DFT results

Q: What does r²SCAN give for Nb (Im-3m) (in shear on (110) along [001], other stresses relaxed) (remark: the structure may change to another form before the highest stress)?
A: The relative volume change at 3% shear strain is 0.0 %, the relative volume change at 3.5% shear strain is 0.0 %, the relative volume change at 7% shear strain is 0.1 %, the relative volume change at 10.5% shear strain is 0.3 %, the relative volume change at 14% shear strain is 0.4 % and the relative volume change at 17.5% shear strain is 0.6 %.

Q: What does r2SCAN+rVV10 give for HfS2 (P-3m1) (1T polytype, in tension along [2-1-10], other stresses relaxed) (remark: past the first instability in r2SCAN+rVV10)?
A: The volume strain ε_V in tension at ε = 25.6% is 1.9 %.

Q: What does r²SCAN give for SrF2 (Fm-3m) (fluorite-type structure, in tension along [110], other stresses relaxed)?
A: The volume strain ε_V in tension at ε = 1% is 0.4 %, the volume strain ε_V in tension at ε = 2.5% is 1.1 %, the volume strain ε_V in tension at ε = 5% is 2.2 %, the volume strain ε_V in tension at ε = 7.5% is 3.4 %, the volume strain ε_V in tension at ε = 10% is 4.8 % and the volume strain ε_V in tension at ε = 12.5% is 6.3 %.

Q: What does r²SCAN give for an ordered alloy with B substituting for 1 of 8 Ga atoms in gallium(III) nitride (GaN) (P63mc, #186) (wurtzite structure, neutral Ga7BN8 cell of symmetry P3m1, in tension along [0001], other stresses relaxed)?
A: The volume strain ε_V in tension at ε = 8.4% is 5.8 %, the volume strain ε_V in tension at ε = 8.8% is 6.1 % and the volume strain ε_V in tension at ε = 10% is 7.1 %.

Task: estimate the r2SCAN+rVV10 result for molybdenum(IV) sulfide (MoS2) (P63/mmc, #194) (2H polytype, in tension along [10-10], other stresses relaxed).
Answer: volume strain ε_V in tension at ε = 30% 18.3 %

Task: estimate the r²SCAN result for an ordered alloy with Be on 1 of 8 Al sites in AlN (P63mc) (wurtzite structure, neutral Al7BeN8 cell of symmetry P3m1, in tension along [0001], other stresses relaxed) (remark: the cell distorts with no load, and only one orientation of that was followed).
Answer: volume strain ε_V in tension at ε = 1% 0.7 %, volume strain ε_V in tension at ε = 2.5% 1.7 %, volume strain ε_V in tension at ε = 5% 3.5 %, volume strain ε_V in tension at ε = 7.5% 5.4 %, volume strain ε_V in tension at ε = 10% 7.4 % and volume strain ε_V in tension at ε = 12.5% 9.5 %

Q: What does r²SCAN give for an ordered alloy with Ga on 1 of 8 In sites in InP (F-43m) (neutral In7GaP8 cell of symmetry F-43m, in tension along [111], other stresses relaxed)?
A: The volume strain ε_V in tension at ε = 13.8% is 9.5 %, the volume strain ε_V in tension at ε = 15% is 10.7 % and the volume strain ε_V in tension at ε = 17.5% is 12.9 %.

Q: What does r²SCAN give for ruthenium monosilicide (RuSi) (Pm-3m, #221) (in tension along [210], other stresses relaxed)?
A: The volume strain ε_V in tension at ε = 1% is 0.4 %, the volume strain ε_V in tension at ε = 2.5% is 1.0 % and the volume strain ε_V in tension at ε = 5% is 2.3 %.